Computed values

Crystal & Space group & Case & Theory & Remark & Result \\
\hline
Cd4SSe2Te & Cm & - & optB88-vdW & - & hole effective mass (harmonic mean over directions) 0.163 mₑ \\
trigonal TlGa4AlP6 & #156 & - & DFT (LDA) & - & formation energy per atom -0.31 eV per atom \\
tetragonal SrPd2P4 & #139 & - & PET-MAD-S 1.6 (machine-learned potential) & without LO-TO splitting & highest optical phonon frequency at Γ 502 1/cm \\
Fe6Co4NiPd & C2/m & - & DFT-PBEsol & - & unit-cell edge length a 7.722 Å; length of lattice vector b 6.191 Å; c-axis lattice parameter 6.056 Å; ρ 8.903 g/cc; mean nearest-neighbour (NN) spacing 2.432 Å; conventional unit cell angle β 108.5 deg \\
rhombohedral NaLi2Sb & #160 & - & DFT (LDA) & - & electron effective mass 0.14 mₑ \\
orthorhombic BaSrCaF6 & #44 & - & optB88-vdW & - & Ba2CaF6–Sr2CaF6 mixing energy (Immm endmembers as reference) 10.81 meV atom⁻¹ \\
tetragonal BaPdGeSi2 & #107 & - & PET-OMAD-S (machine-learned potential) & - & elastic modulus C44 53.02 GPa; Poisson's ratio (Voigt–Reuss–Hill average) 0.272; polycrystalline longitudinal sound velocity 4.689 km s⁻¹; transverse acoustic velocity vT in polycrystalline form 2.625 km s⁻¹; elastic Debye temperature θD 320.6 K \\
rhombohedral BAl6P6As & #160 & - & DFT-HSE06 & - & formation energy per atom -0.54 eV per atom \\
rhombohedral Ba2BN2H & #166 & - & DFT-r2SCAN & - & formation energy per atom -1.06 eV per atom \\
monoclinic SrAs2 & #11 & - & DFT-PBEsol & - & atomic volume 24.7 A^3/atom \\
monoclinic MgZnCdSe2Te & #8 & - & WC & - & calculated band-gap energy 0.56 eV \\
Mg3Zn3S2Te2Se2 & Cm & - & DFT-PBEsol & - & Hill shear modulus 19.22 GPa; aggregate Young's modulus Y (VRH) 51.36 GPa; max. Γ phonon freq. (computed cell) 361.9 1/cm; Mg3Zn3S2Te4–Mg3Zn3S2Se4 mixing energy (Cm endmembers as reference) 25.52 meV atom⁻¹; Poisson's ratio (Voigt–Reuss–Hill average) 0.336; polycrystalline longitudinal sound velocity 4.337 km s⁻¹ \\
tetragonal HfZr3Au2 & #99 & - & PET-OMat-S (machine-learned potential) & - & atomic volume 21.1 A^3/atom \\
K2CdO2 & I4/mmm & - & DFT-PBEsol & - & K0 33 GPa \\
rhombohedral K4BeBi2 & #166 & - & DFT-PBEsol & - & elastic modulus C44 2.29 GPa; max. Γ phonon freq. (computed cell) 659.4 1/cm; Poisson's ratio (Voigt–Reuss–Hill average) 0.335; polycrystalline longitudinal sound velocity 2.397 km s⁻¹; transverse acoustic velocity vT in polycrystalline form 1.195 km s⁻¹; elastic Debye temperature θD 115.5 K \\
tetragonal InGa2P2As & #119 & under 1.5 GPa & PET-MAD-S 1.6 (machine-learned potential) & without LO-TO splitting & highest optical phonon frequency at Γ 352 1/cm \\
monoclinic N2SeS2O2 & #15 & under 1.5 GPa & HSE06+D3(BJ) & - & calculated band-gap energy 2.27 eV \\
trigonal K2RuO2F & #164 & - & BEEF-vdW & - & formation energy per atom -1.60 eV per atom \\
rhombohedral NaRb2TlF6 & #148 & biaxially strained by -0.75% in the (0001) plane & DFT (LDA) & - & calculated min. direct gap 3.638 eV \\
orthorhombic Hg2Zn3S2Te3 & #44 & - & DFT-r2SCAN & - & atomic volume 27.2 A^3/atom \\
Bi2CrAlO6 & R3 & on the lattice of Bi2CrGaO6 & SevenNet-l3i5 (machine-learned potential) & - & minimum optical phonon frequency ω_min at the Γ point (imaginary modes negative) 73.66 1/cm \\
trigonal MgCdZnS3 & #156 & - & DFT-PBEsol & - & minimum optical phonon frequency ω_min at the Γ point (imaginary modes negative) 42.26 1/cm; average ε∞ 5.449; direction-averaged n(0) 2.334 \\
tetragonal Ta2WRu2 & #107 & - & PBEsol+DMFT & - & max. long-lived d moment (PM state) 0.199 μB; instantaneous d-shell moment (maximum over sites) 1.535 μB; quasiparticle mass enhancement 1.105 \\
rhombohedral Ra2LaSbO6 & #148 & -1.5% axial strain in the [11-20] direction & DFT-r2SCAN & doubtful & low-frequency dielectric constant 23.4 \\
HgSc2SeTe3 & P1 & - & DFT-HSE06 & - & calculated min. direct gap 2.065 eV \\
trigonal CaScCu2Pb2 & #164 & biaxially strained by +0.5% in the (0001) plane & DFT-r2SCAN & - & unit-cell edge length a 4.526 Å; c-axis lattice parameter 7.545 Å; ρ 7.774 g/cc; mean nearest-neighbour (NN) spacing 2.815 Å; distance from calcium to the closest atom in its first coordination shell 3.292 Å; longest Ca–neighbour distance in the first coordination sphere 3.772 Å \\
Sc2S & P4/nmm & +1.5% biaxial strain in the (100) plane, other dimensions held & DFT-PBEsol & - & density of electronic states g(E) within roughly 0.2 eV on either side of the Fermi level 0.884 states/eV per atom; elastic strain energy 4.695 meV atom⁻¹; mean in-plane stress (negative in compression) 2.349 GPa \\
trigonal K2GeH6 & #164 & - & PET-OMat-S+D3(BJ) (machine-learned potential) & - & atomic volume 12.3 A^3/atom \\
monoclinic Na2BiInSe4 & #10 & - & MS1 & - & atomic volume 25.8 A^3/atom \\
rhombohedral NiSnO3 & #161 & - & DFT-r2SCAN & not the ground state & electron effective mass 0.29 mₑ \\
Cu6In2N & Fm-3m & - & PET-OMAD-S (machine-learned potential) & - & K0 122 GPa \\
Mg2Ga2O5 & R3m & - & r²SCAN+D3(BJ) & - & formation energy per atom -2.43 eV per atom \\